Computed values

Within B2GP-PLYP-D3(BJ)//ωB97X-D3(BJ), the dissociative attachment process e + MoH2Cl4 → Cl + MoH2Cl3⁻ in the gas phase (remark: not checked against measurements; the neutral has a lower form) is found to have a thermochemical threshold at 0 K of -0.46 eV.
the gas-phase dissociative electron attachment e⁻ + ZnEt(SiMe3) → ZnEt + SiMe3⁻ was studied in PBE0-D3(BJ)//ωB97X-D3(BJ) (remark: not checked against measurements), where its thermochemical threshold at 0 K equals 1.99 eV.
gas-phase NH2⁺ formation via e⁻ + Nb(NH2)5 → Nb(NH2)4 + NH2⁺ + 2e⁻ was studied in r²SCAN-D4//ωB97X-D3(BJ) (remark: not checked against measurements), where its thermochemical threshold at 0 K equals 13.86 eV.
the gas-phase dissociative electron attachment e⁻ + AuMe(C2H4) → AuMe⁻ + C2H4 was studied in B2GP-PLYP-D3(BJ)//ωB97X-D3(BJ) (remark: not checked against measurements), where its thermochemical threshold at 0 K equals 0.67 eV.
the gas-phase ion-pair formation e⁻ + SiH2(NMe2) → SiH2⁻ + NMe2⁺ + e⁻ was studied in PBE0-D3(BJ)//ωB97X-D3(BJ) (remark: not checked against measurements; a ground state's spin is unsure; the ion is taken intact, though it has a lower isomer), where its thermochemical threshold at 0 K equals 10.52 eV.
the gas-phase electron–WSF2 collision process yielding the WSF⁺ fragment ion, a neutral F atom and 2 free electrons was studied in CCSD(T)//ωB97X-D3(BJ) (remark: not checked against measurements), where its thermochemical threshold at 0 K equals 14.52 eV.
the gas-phase ion-pair formation e⁻ + SiF3Cl → SiF2Cl⁺ + F⁻ + e⁻ was studied in B2GP-PLYP-D3(BJ)//ωB97X-D3(BJ) (remark: not checked against measurements), where its thermochemical threshold at 0 K equals 12.02 eV.
the gas-phase dissociative electron attachment e⁻ + Ti(OtBu) → Ti + OtBu⁻ was studied in CCSD(T)//ωB97X-D3(BJ) (remark: not checked against measurements; a ground state's spin is unsure; spin-contaminated), where its thermochemical threshold at 0 K equals 2.34 eV.